Calculated properties

| Crystal | Space group | Functional | Result |
|---|---|---|---|
| tetragonal Ba2Sr5Bi3P2 | #139 | r2SCAN+rVV10 | C11 74.7 GPa; C12 6.3 GPa; C13 12.2 GPa; C33 64.4 GPa; C44 11.9 GPa; C66 13.5 GPa |
| monoclinic InSb2Se | #8 | r2SCAN+rVV10 | C11 54.2 GPa; C12 32.9 GPa; C13 25.3 GPa; C22 73.1 GPa; C23 16.1 GPa; C33 62.3 GPa |
| C13H14Cl2N2Zn | P21/m | r2SCAN+rVV10 | C11 13.0 GPa; C12 11.5 GPa; C13 9.6 GPa; C22 26.7 GPa; C23 7.8 GPa; C33 18.6 GPa |
| orthorhombic Ti3Nb2Al3 | #71 | r2SCAN meta-GGA | C11 156 GPa; C12 127 GPa; C13 100 GPa; C22 169 GPa; C23 96.7 GPa; C33 191 GPa |
| tetragonal TiTaIn2 | #123 | r2SCAN meta-GGA | C11 242 GPa; C12 36.3 GPa; C13 83.6 GPa; C33 168 GPa; C44 82.2 GPa; C66 26.9 GPa |
| triclinic MgFeAlCr3O8 | #1 | r2SCAN+U | C45 2.2 GPa; C46 4.7 GPa; C56 -1.4 GPa |
| monoclinic C9H4FeN2O4 | #14 | r2SCAN+rVV10 | C11 58.9 GPa; C12 37.4 GPa; C13 49.9 GPa; C22 46.9 GPa; C23 29.2 GPa; C33 60.7 GPa |
| tetragonal ScMg2Zr2 | #139 | r2SCAN meta-GGA | C11 104 GPa; C12 39.0 GPa; C13 49.8 GPa; C33 86.8 GPa; C44 55.1 GPa; C66 24.2 GPa |
| monoclinic Ni4Pd3Pt2 | #12 | r2SCAN meta-GGA | C44 94.1 GPa; C55 71.1 GPa; C66 102 GPa; C15 37.2 GPa; C25 -4.8 GPa; C35 -24.3 GPa |
| tetragonal ZrV2Ga4 | #139 | r2SCAN meta-GGA | C11 244 GPa; C12 106 GPa; C13 51.5 GPa; C33 230 GPa; C44 88.0 GPa; C66 142 GPa |
| monoclinic Sc5HfP6 | #12 | r2SCAN meta-GGA | C11 209 GPa; C12 54.1 GPa; C13 67.7 GPa; C22 209 GPa; C23 67.9 GPa; C33 195 GPa |
| Ti3CBi | Cmcm | r2SCAN meta-GGA | C11 210 GPa; C12 101 GPa; C13 87.2 GPa; C22 112 GPa; C23 103 GPa; C33 254 GPa |